Within r2SCAN+rVV10, R-3m PdCoO2(0001) on P63/mmc TaS2(0001) is found to have an ideal work of separation (W$_{sep}$) of 3.10 J m⁻², a minimum atom–atom distance between film and substrate of 2.25 angstrom and a ΔΦ (PdCoO$_{2}$ relative to TaS$_{2}$) of -1.75 eV.